Calculations on trirutile WV$_{2}$O$_{6}$ with PBEsol+DMFT yield a highest long-lived on-site d-electron moment in the paramagnetic (PM) phase of 1.909 μ_B and a maximum short-time (τ = 0) d-shell moment of 2.153 μ_B. Calculations on iron(III) vanadate (C2/m, monoclinic) with PBEsol+DMFT (remark: not the ground state) yield a highest long-lived on-site d-electron moment in the paramagnetic (PM) phase of 4.631 μ_B and a maximum short-time (τ = 0) d-shell moment of 4.667 μ_B. With PBEsol+DMFT, we obtain for Ti$_{8}$Pb (I4/mmm, tetragonal) a highest long-lived on-site d-electron moment in the paramagnetic (PM) phase of 0.197 μ_B, a maximum short-time (τ = 0) d-shell moment of 1.690 μ_B and a quasiparticle mass enhancement of 1.221. With PBEsol+DMFT, we obtain for Fe$_{7}$Co$_{2}$Al$_{3}$ (Immm, orthorhombic) (Immm-type order, 33% pairs of dissimilar atoms) a highest long-lived on-site d-electron moment in the paramagnetic (PM) phase of 2.367 μ_B and a maximum short-time (τ = 0) d-shell moment of 2.639 μ_B. With PBEsol+DMFT, we obtain for SrCaIrRh$_{3}$ (R3m, rhombohedral) a highest long-lived on-site d-electron moment in the paramagnetic (PM) phase of 0.121 μ_B, a maximum short-time (τ = 0) d-shell moment of 1.171 μ_B and a quasiparticle mass enhancement of 1.161. With PBEsol+DMFT, we obtain for ScIrCoGe (F-43m) (at 15 GPa) a highest long-lived on-site d-electron moment in the paramagnetic (PM) phase of 0.707 μ_B, a maximum short-time (τ = 0) d-shell moment of 1.484 μ_B and a quasiparticle mass enhancement of 2.237. Calculations on FePt$_{3}$Pd$_{12}$ (P4/mmm, tetragonal) with PBEsol+DMFT yield a highest long-lived on-site d-electron moment in the paramagnetic (PM) phase of 3.111 μ_B and a maximum short-time (τ = 0) d-shell moment of 3.216 μ_B. With PBEsol+DMFT, we obtain for Ti$_{2}$Cr$_{2}$AlC$_{3}$ MAX phase a highest long-lived on-site d-electron moment in the paramagnetic (PM) phase of 0.629 μ_B, a maximum short-time (τ = 0) d-shell moment of 2.005 μ_B and a quasiparticle mass enhancement of 1.538.